Calculated properties

the Pt(111)/Li-terminated LiAlO2(101) (γ-LiAlO2 type) interface was studied in r²SCAN+rVV10 with HSE06 band edges, where its electron barrier equals 3.65 eV.

a-SiO2/largely crystalline HfO2 with a layer of (Th,Sr)Ox, Th:Sr = 75:25 was studied in r²SCAN with HSE06's opening (remark: a learned potential made the glass), where its calculated slab gap equals 4.918 eV.